{"compound": "Li2CaLa3Co3Cu3", "space_group": "C2", "method": "LDA", "remark": "doubtful: it includes the strain energy of another functional's geometry", "energy relative to the composition-weighted average of CaLaCoCu and LiLaCoCu in their Amm2 forms [meV atom⁻¹]": 6.524}